DFT results

formula, case, theory, remark, result
"AlN(10-10), bare before modification, with each of 3.2 N per nm² replaced by 3 Br", surface unit cell of 0.93 nm², rev-vdW-DF2//r2SCAN+rVV10, "a rebuilt layer, which a real surface needn't reach", "change in the vacuum level from the unmodified surface, with potentials aligned deep in the slab 0.97 eV"
fluorine substituting for oxygen in amorphous InGaZnO4, at an O site with original bond lengths of 1.83 and 1.85 Å (Ga–O) and 1.96 Å (Zn–O), HSE06 hybrid DFT, a learned potential made the glass; not checked against measurements; one site in one model, "O-vacancy filling reaction energy vs. ½F2 (q_empty = 0, q_filled = +1, EF at CBM, favorable below zero) -4.12 eV; O-vacancy filling reaction energy vs. ½F2 (q_empty = +2, q_filled = +1, EF at CBM, favorable below zero) -4.18 eV"